At the PET-OMat-S (machine-learned potential) level, Hf2SSeTe4Zr (space group #8) (remark: doubtful: it includes the strain energy of another functional's geometry) shows an energy of mixing from Hf2ZrSSe5 and Hf2ZrSTe5 in the Cm structure of -1.390 meV/atom.